Crystal & Space group & Case & Theory & Result & experiment \\
\hline
cubic Cs$_2$CuScCl$_6$ & Fm-3m & - & r2SCAN+rVV10 & net spin moment 0.00 Bohr magnetons per atom & - \\
monoclinic CsSb(OH)$_4$ & C2 & - & DFT-HSE06 & cell volume per atom 14.2 Å³/atom & - \\
KH2PO4 & Fdd2 & gap: G0W0 & the Bethe-Salpeter equation (on r2SCAN's bands, from G0W0's gap) & calculated lowest dipole-allowed excitonic transition energy (using the G_0W_0 gap) 8.39 eV & - \\
cubic Ba$_2$AlSbO$_6$ & Fm-3m & - & DFT-r2SCAN & clamped-ion permittivity ε$_∞$ computed with the r2SCAN functional 4.10 & - \\
ZnNi(CN)4 & P42/mmc & - & DFT-HSE06 & calculated minimum direct energy gap 5.41 eV & - \\
trigonal KSrAu$_2$Sb$_2$ & P-3m1 & - & DFT-PBEsol & electrical resistivity due to phonon scattering at 300 K along the least resistive direction 13.62 μΩ cm; resistivity anisotropy ρ$_{max}$/ρ$_{min}$ 1383.26; resistivity due to phonon scattering at 77 K, calculated with Ziman's formula 4.24 μΩ cm; phonon-limited temperature coefficient of resistivity α (300 K) 0.35 % per K; Drude scattering time τ at 300 K 19.0 fs; ħω_p (PBEsol) 3.55 eV & - \\
rhombohedral Ca$_2$Ga$_2$Te & R-3m & - & DFT-r2SCAN & √⟨v_F²⟩ 5.29 10⁵ m/s; ratio of the second-smallest to the smallest plasma frequency 1.8 & - \\
cinnabar-type HgSe & - & - & DFT-HSE06 & calculated energy band gap 1.42 eV & HgSe (F-43m): band gap = 0.0 eV (zero-gap material) \\
trigonal In$_2$GeSiO$_6$ & P312 & - & DFT-r2SCAN & m$_e$* 0.31 m_e & - \\
PbSn2 & I41/amd & - & DFT-r2SCAN & net spin moment 0.00 Bohr magnetons per atom & - \\
tetragonal CuAl$_2$AsSe$_2$ & I-4m2 & - & derived from HSE06 and from r2SCAN's bands with HSE06's correction to the gap (with spin-orbit coupling) & calculated E$_g$^SOC 1.79 eV & - \\
SrZn2N2 & P-3m1 & - & HSE06 with spin-orbit coupling where it matters & m$_e$* 0.17 m_e & - \\
YGaSe3 & Cmc21 & - & a calculation of effective masses (r2SCAN on HSE06+D3's structure, without spin-orbit coupling) & lowest hole effective mass in any crystal direction 0.40 m_e; m$_h$* along the heaviest direction 1.42 m_e; VB1–VB2 splitting at the VBM 0.09 eV; smallest vertical gap to the next band up among states near the conduction band edge 0.12 eV; minimum energy spacing between the highest and second-highest valence bands near the band edge 0.03 eV; absolute CBM offset between spin channels 0.00 eV & - \\
monoclinic Ag$_4$CoScO$_4$ & P2/m & - & DFT-r2SCAN & redness minus yellowness (a* − b*) 3 & - \\
orthorhombic Na$_3$In$_2$As$_3$ & Pmmn & - & DFT-r2SCAN & net spin moment 0.00 Bohr magnetons per atom & - \\
rhombohedral AgTaS$_2$ & R3m & - & DFT-r2SCAN & ρ 8.08 g/cm³; energy relative to the most stable decomposition products 64 meV per atom; E$_{coh}$ per atom 5.03 eV atom⁻¹; density of states at the Fermi level 0.09 per eV per atom & - \\